hexagonal GaN, point defect Fe_{i}, charge +3, spin 5/2, about C3v symmetry, nucleus: Ga with 4 N at 1.84 to 2.15 Å and 1 Fe at 2.43 Å, 2.43 Å from the atom with the most spin, mean of 3 alike; PBEsol on HSE06 geometries (remark: the isotropic part lacks core polarization); A_iso(⁶⁹Ga) -16.1 MHz; axial hyperfine coupling constant b of ⁶⁹Ga (with A∥ = a + 2b) -0.70 MHz
zinc-blende GaSb, point defect Al_{Ga}, neutral charge state; PBEsol; Al-Sb bond length (4 nearest Sb atoms) 2.66 Å
single Ru adatom on a free monolayer of MoS2, with one top S in 16 missing, unreacted with the surface; HSE06+D3(BJ)//r²SCAN+rVV10 (remark: the same calculation in r2SCAN+rVV10 missed its lab check); E_b = E_slab + E_atom − E_slab+atom 4.95 eV
TaN (P-6m2), free-standing 0.61 nm diameter [2-1-10] nanowire, periodic Ta4N4 cell of 8 atoms, current parallel to the wire, at 300 K; r²SCAN (remark: not checked against measurements; magnetic here, unlike the bulk, perhaps spuriously); conductance in the ballistic limit (Fermi energy shifted by -0.2 eV) 1.78 G₀; conductance in the ballistic limit (Fermi energy shifted by -0.1 eV) 2.92 G₀; conductance in the ballistic limit (Fermi energy shifted by +0.1 eV) 2.97 G₀; conductance in the ballistic limit (Fermi energy shifted by +0.2 eV) 2.42 G₀